Simulation summary

Formula & Symmetry & Method & Elastic Debye temperature [K] \\
\hline
ScGa₂N₃ & Imm2 & DFT-PBEsol & 508.1 \\
InGa₂SbAs₂ & Imm2 & DFT-PBEsol & 262.6 \\